DFT results

single Mo adatom on the Mo_0.75Ti_0.25 surface alloy on Mo(110) (alloyed in the top layer only)
functional: r2SCAN+rVV10
remark: the added element's arrangement is assumed
adatom–Mo bond length (shortest) at the lowest-barrier diffusion transition state: 2.28 Å
zTS − z_top(clean) for the lowest-barrier hop: 1.76 Å
Bader partial charge at the lowest-barrier hop's transition state: -0.25 e
abs(μ_spin) on the adatom (Hirshfeld, easiest-hop saddle): 0.00 μ_B

lone copper adatom on otherwise adsorbate-free β-Mo2N(001)
functional: rev-vdW-DF2
adatom–Mo bond length (shortest) at the lowest-barrier diffusion transition state: 2.42 Å
zTS − z_top(clean) for the lowest-barrier hop: 2.06 Å
Bader partial charge at the lowest-barrier hop's transition state: -0.18 e
abs(μ_spin) on the adatom (Hirshfeld, easiest-hop saddle): 0.00 μ_B